DFT results

PET-OMat-S (machine-learned potential) gives orthorhombic Nb3AlCN3 [Pmm2, #25] a formation enthalpy of -0.8 eV per atom.

PBE predicts that orthorhombic strontium barium zirconium oxide (SrBaZr2O6) [Amm2, #38] has a formation enthalpy of -3.3 eV per atom.

r²SCAN gives orthorhombic GaB3N2Sb2 [Pmm2, #25] (remark: doubtful: it includes the strain energy of another functional's geometry) a formation enthalpy of 0.5 eV per atom.

PBE predicts that cubic Lu-Hg-Sn compound LuHgSn [F-43m, #216] has a formation enthalpy of -0.2 eV per atom.

PET-OMat-S (machine-learned potential) predicts that 4H-zinc monosulfide has a formation enthalpy of -0.8 eV per atom. When ZnS (phase not stated) is measured, the formation enthalpy is -206 kJ/mol (298 K).

PBE gives TiPtSi [F-43m] a formation enthalpy of -1.0 eV per atom.

MACE-MPA-0 (machine-learned potential) predicts that rhombohedral Ru-Ni-Al compound RuNiAl4 [R-3m, #166] has a formation enthalpy of -0.4 eV per atom.

MACE-MPA-0+D3(BJ) (machine-learned potential) gives GaAl3O6 [R-3] (R-3 order with 50% unlike pairs) a formation enthalpy of -3.0 eV per atom.

MACE-MPA-0 (machine-learned potential) gives monoclinic barium calcium hafnium oxide (BaCaHf2O6) [Pm, #6] (remark: doubtful) a formation enthalpy of -3.5 eV per atom.

r²SCAN predicts that hexagonal indium aluminum telluride (InAlTe3) [P63/mmc, #194] (remark: doubtful: it includes the strain energy of another functional's geometry) has a formation enthalpy of -0.3 eV per atom.

PET-OMat-S (machine-learned potential) gives Rb2Bi3 [Fmmm] a formation enthalpy of -0.3 eV per atom.

PBE gives 3R-NbS2 [R3m] (remark: doubtful: it includes the strain energy of another functional's geometry) a formation enthalpy of -1.0 eV per atom. Measurements on NbS2 (phase not stated) find a formation enthalpy of -356 kJ/mol (298.15 K).

LDA gives monoclinic Ni-Sn-Bi compound Ni3Sn2Bi2 [C2/m, #12] a formation enthalpy of 0.0 eV per atom.

PBE predicts that rhombohedral MgZnGe2O6 [R3, #146] (remark: doubtful: it includes the strain energy of another functional's geometry) has a formation enthalpy of -1.8 eV per atom.

PET-OMat-S (machine-learned potential) gives tetragonal Al4NPAs2 [P-42m, #111] a formation enthalpy of -0.6 eV per atom.

PBE+D3(BJ) predicts that LiNbO3-type ZnSnO3 [R3c] (remark: doubtful: it includes the strain energy of another functional's geometry) has a formation enthalpy of -1.6 eV per atom.